First-principles data

Crystal	System	Method	Remark	Isotropic part of the ¹¹⁵In hyperfine tensor [MHz]	¹¹⁵In A-tensor principal value (smallest by absolute value) [MHz]	¹¹⁵In A-tensor principal value (middle by absolute value) [MHz]	Strongest principal hyperfine coupling to the indium-115 nucleus [MHz]
amorphous InGaZnO4	In atom (neighbours O at 2.06, 2.07, 2.16, 2.22 and 2.25 Å; nearest metal In at 3.15 Å; 4.41 Å from the defect) at an O vacancy (charge +1; the missing O was bonded to 1 In, 1 Ga and 1 Zn; nearest metals Ga at 1.7 Å, Zn at 2.1 Å, In at 2.2 Å, Zn at 2.8 Å and Zn at 3.0 Å)	r2SCAN meta-GGA	not checked against measurements; a learned potential made the glass; this method's Ga and In couplings were 30 to 70% too small in two measured radicals; the isotropic part lacks core polarization; this form is never the stable one in HSE06	63.1	61.0	61.2	67.0